Calculated properties

bare C54-TiSi2(001), surface Si atom (bonded to 4 Ti and Si, and to Ru of the adsorbate; 0.1 Å above the adsorbate-free surface's top heavy atom) beside intact adsorbed RuCp2, coverage 0.64 per nm² by r2SCAN ΔSCF on r2SCAN+rVV10 geometries (remark: its lab check passed, but had no case like this; the thin slab distorts; the surface is metastable, as it has a lower form; partly dissociated, with a bond stretched by over 18%) => core-level Si 2p3/2 binding energy (from the Fermi level, calibrated to one measured line) 99.17 eV, core-level Si 2p3/2 binding-energy shift (relative to the substrate's own line) 0.20 eV, initial-state part of the Si 2p3/2 shift (relative to the substrate's own line) 0.22 eV, final-state (screening) part of the Si 2p3/2 shift (relative to the substrate's own line) -0.02 eV